Calculated properties

hexagonal YRh<sub>6</sub>Si<sub>4</sub> (space group #187) | r2SCAN | color coordinate L*: 77 | color coordinate a*: 2 | CIE b*: 3 | CIELAB chroma C*: 4
orthorhombic YMg<sub>2</sub>Zn (space group #63) | r2SCAN | density of states at the Fermi energy: 0.43 per eV per atom
rhombohedral Hf<sub>2</sub>CS (space group #160) | r2SCAN | mean Hf Bader volume: 12.6 Å^3 | mean C Bader volume: 14.0 Å^3 | mean S Bader volume: 20.2 Å^3
tetragonal Pd<sub>3</sub>AgGa<sub>2</sub> (space group #123) | r2SCAN (remark: metallic, and in good metals electrons carry most of the heat) | K/μ: 3.48 | longitudinal wave velocity: 4.40 km s⁻¹ | transverse speed of sound: 2.01 km s⁻¹ | v<sub>m</sub>: 2.26 km s⁻¹ | Debye temperature θ<sub>D</sub>: 273 K | minimum lattice thermal conductivity: 0.77 W m⁻¹ K⁻¹
Sc4Co2Ga5 (space group P2/m) | r2SCAN | average Bader charge of Sc: 1.47 e | average Bader charge of Co: -1.10 e | average Bader charge of Ga: -0.74 e
Sc4Zn3In (space group R-3m) | r2SCAN | hyperbolic bandwidth: 0.00 eV | mean imaginary dielectric constant ε₂ due to interband transitions at wavelengths of 800 to 2500 nm: 15
orthorhombic ScRhPdCu (space group #47) | r2SCAN | abs. cross section per particle volume (small sphere in water, 400–700 nm): 9.4 μm²/μm³ | abs. cross section per particle volume (small sphere in water, 700–1350 nm): 4.9 μm²/μm³
monoclinic Pm<sub>2</sub>Br<sub>5</sub> (space group #11) | r2SCAN+rVV10 | volume per atom: 30 Å3/atom
rhombohedral MgNi<sub>2</sub>IrO<sub>6</sub> (space group #146) | r2SCAN+U | electron band mass: 1.30 m₀
monoclinic LiSr<sub>2</sub>B<sub>5</sub>O<sub>10</sub> (space group #11) | r2SCAN | electron band mass: 0.65 m₀
AgGeTeS (space group Cm) | r2SCAN+rVV10 | Im ε<sub>inter</sub> at ħω = 3 eV: 8.0 | Im ε<sub>inter</sub> at ħω = 5 eV: 8.6
monoclinic ZnSc<sub>2</sub>(SeO<sub>3</sub>)<sub>4</sub> (space group #7) | r2SCAN | K/μ: 1.82 | longitudinal wave velocity: 4.29 km s⁻¹ | transverse speed of sound: 2.42 km s⁻¹ | v<sub>m</sub>: 2.69 km s⁻¹ | Debye temperature θ<sub>D</sub>: 323 K | minimum lattice thermal conductivity: 0.83 W m⁻¹ K⁻¹